Simulation summary

When Zr$_{2}$PbGeS$_{6}$Se$_{2}$ (Cm) (under biaxial strain of -0.5% in the (100) plane) is calculated with r²SCAN+D3(BJ), the ΔE vs. the undeformed cell is 0.332 meV per atom and the avg. in-plane stress (+ = tension) is -0.444 GPa.
We ran N12 on ordered ZnS₀.₂₅Se₀.₂₅Te₀.₅ (Cm) (under uniaxial strain of +1.5% in the [010] direction) and found that its ΔE vs. the undeformed cell is 1.052 meV per atom and its uniaxial normal stress (compression negative) is 1.051 GPa.
When half-Heusler TiPdGe (under biaxial strain of -1.5% in the (110) plane) is calculated with PET-OMat-S (machine-learned potential), the ΔE vs. the undeformed cell is 6.260 meV per atom and the avg. in-plane stress (+ = tension) is -3.840 GPa.
When ZrSiC$_{2}$ (P3m1) (under biaxial strain of -2.4% in the (0001) plane) is calculated with r2SCAN meta-GGA, the ΔE vs. the undeformed cell is 12.47 meV per atom and the avg. in-plane stress (+ = tension) is -6.458 GPa.
We ran MACE-MPA-0 (machine-learned potential) on CsBe$_{4}$P$_{3}$ (P4/mmm) (+1% [100] uniaxial strain) and found that its ΔE vs. the undeformed cell is 0.684 meV per atom and its uniaxial normal stress (compression negative) is 1.265 GPa.
When TiSi$_{4}$C$_{5}$ (I-4) (under biaxial strain of +1.2% in the (001) plane) is calculated with DFT (PBEsol), the ΔE vs. the undeformed cell is 3.035 meV per atom and the avg. in-plane stress (+ = tension) is 3.689 GPa.
When YHOSe (P2$_{1}$/m) (under biaxial strain of -1.5% in the (001) plane) is calculated with OFR2, the ΔE vs. the undeformed cell is 3.490 meV per atom and the avg. in-plane stress (+ = tension) is -2.147 GPa.
We ran DFT (PBEsol) on Fr$_{2}$ZnF$_{5}$ (P4/mmm) (+2% strain along [110], no Poisson relaxation) and found that its ΔE vs. the undeformed cell is 0.741 meV per atom and its uniaxial normal stress (compression negative) is 0.522 GPa.
We ran DFT (PBEsol) on SrCa$_{2}$SSe$_{2}$ (Immm) (under biaxial strain of -2.4% in the (001) plane) and found that its ΔE vs. the undeformed cell is 10.42 meV per atom and its avg. in-plane stress (+ = tension) is -2.804 GPa.
We ran DFT (PBEsol) on HfZr$_{2}$TiO$_{8}$ (P-42m) (under biaxial strain of +1% in the (100) plane) and found that its ΔE vs. the undeformed cell is 2.849 meV per atom and its avg. in-plane stress (+ = tension) is 4.194 GPa.
When tantalum pentoxide (Ta$_{2}$O$_{5}$) (Cmmm) (under biaxial strain of +2% in the (001) plane) is calculated with DFT (PBEsol), the ΔE vs. the undeformed cell is 18.57 meV per atom and the avg. in-plane stress (+ = tension) is 10.61 GPa.
When In3Al2P5 (I-4m2) (-1% biaxial strain in the (001) plane) is calculated with DFT (PBEsol), the ΔE vs. the undeformed cell is 1.506 meV per atom and the avg. in-plane stress (+ = tension) is -1.047 GPa.
We ran DFT (PBEsol) on thorium dioxide (ThO$_{2}$) (Fm-3m) (-2.25% strain along [111], no Poisson relaxation) and found that its ΔE vs. the undeformed cell is 7.779 meV per atom and its uniaxial normal stress (compression negative) is -7.528 GPa.
We ran Tersoff (force field) on Si$_{7}$Ge$_{9}$ (P3m1) (+2.4% strain along [0001], no Poisson relaxation) and found that its ΔE vs. the undeformed cell is 6.546 meV per atom and its uniaxial normal stress (compression negative) is 4.006 GPa.
When lithium hydride (LiH) (R3m) (under biaxial strain of -4.5% in the (0001) plane) is calculated with r²SCAN+D4, the ΔE vs. the undeformed cell is 12.48 meV per atom and the avg. in-plane stress (+ = tension) is -6.067 GPa.
We ran LAK on AgF (P63/mmc) (+2.4% biaxial strain in the (0001) plane) and found that its ΔE vs. the undeformed cell is 1.856 meV per atom and its avg. in-plane stress (+ = tension) is 1.078 GPa.
We ran Stillinger-Weber (force field) on zinc selenide (ZnSe) (+2.25% shear deformation between [110] and [001]) and found that its ΔE vs. the undeformed cell is 1.091 meV per atom and its shearing stress is 0.683 GPa.
We ran SevenNet-0 (machine-learned potential) on Mg$_{2}$Zn$_{3}$S$_{4}$Te (R3m) (under biaxial strain of -0.75% in the (0001) plane) and found that its ΔE vs. the undeformed cell is 0.864 meV per atom and its avg. in-plane stress (+ = tension) is -0.801 GPa.
When GaAl$_{2}$N$_{3}$ (P3m1) (-3% strain along [0001], no Poisson relaxation) is calculated with DFT (PBEsol), the ΔE vs. the undeformed cell is 13.63 meV per atom and the uniaxial normal stress (compression negative) is -13.19 GPa.
We ran DFT (PBEsol) on Au$_{3}$NbTe$_{4}$ (P-43m) (under biaxial strain of -1% in the (110) plane) and found that its ΔE vs. the undeformed cell is 1.115 meV per atom and its avg. in-plane stress (+ = tension) is -0.611 GPa.
When Zn2HfO4 (C2/m) (-0.5% biaxial strain in the (010) plane) is calculated with MACE-MPA-0+D3(BJ) (machine-learned potential), the ΔE vs. the undeformed cell is 0.421 meV per atom and the avg. in-plane stress (+ = tension) is -1.054 GPa.
When BaAsF (Cmcm) (under biaxial strain of +2% in the (001) plane) is calculated with HSEsol+SOC, the ΔE vs. the undeformed cell is 6.143 meV per atom and the avg. in-plane stress (+ = tension) is 1.986 GPa.
We ran PET-OMAD-S (machine-learned potential) on CuIn3Sb2Te2 (P-4m2) (-1% uniaxial strain along [100]) and found that its ΔE vs. the undeformed cell is 0.512 meV per atom and its uniaxial normal stress (compression negative) is -0.514 GPa.
We ran HSEsol on Mg2Pd3Sb (P-3m1) (+2.4% biaxial strain in the (0001) plane) (remark: doubtful) and found that its ΔE vs. the undeformed cell is 12.34 meV per atom.
When InGa$_{6}$P$_{7}$ (Imm2) (under biaxial strain of +1.6% in the (001) plane) is calculated with r2SCAN meta-GGA, the ΔE vs. the undeformed cell is 4.557 meV per atom and the avg. in-plane stress (+ = tension) is 2.133 GPa.
We ran r2SCAN meta-GGA on Rb$_{2}$TiCl$_{4}$Br$_{2}$ (I4/mmm) (under biaxial strain of +1.6% in the (001) plane) and found that its ΔE vs. the undeformed cell is 0.914 meV per atom and its avg. in-plane stress (+ = tension) is 0.297 GPa.
We ran TM on R-niobium pentoxide (+2% strain along [010], no Poisson relaxation) and found that its ΔE vs. the undeformed cell is 4.604 meV per atom and its uniaxial normal stress (compression negative) is 5.623 GPa.
We ran r²SCAN+SOC on AuLiCuPSe$_{4}$ (I-4) (+1% [001] uniaxial strain) and found that its ΔE vs. the undeformed cell is 0.208 meV per atom and its uniaxial normal stress (compression negative) is 0.303 GPa.
We ran DFT (PBEsol) on cubic cadmium sulfide (F-43m) (+1.5% shear deformation between [110] and [001]) and found that its ΔE vs. the undeformed cell is 0.456 meV per atom and its shearing stress is 0.392 GPa.
We ran DFT (PBEsol) on InAl$_{3}$N$_{4}$ (Amm2) (+3% biaxial strain parallel to (001), zero out-of-plane strain) and found that its ΔE vs. the undeformed cell is 24.11 meV per atom and its avg. in-plane stress (+ = tension) is 10.59 GPa.
We ran MS-B86bl on YAgSeS (P3m1) (under biaxial strain of -1% in the (0001) plane) and found that its ΔE vs. the undeformed cell is 1.722 meV per atom and its avg. in-plane stress (+ = tension) is -1.013 GPa.
We ran r2SCAN meta-GGA on CaHgO$_{2}$ (R-3m) (+1.5% [11-20] uniaxial strain) and found that its ΔE vs. the undeformed cell is 0.811 meV per atom and its uniaxial normal stress (compression negative) is 1.145 GPa.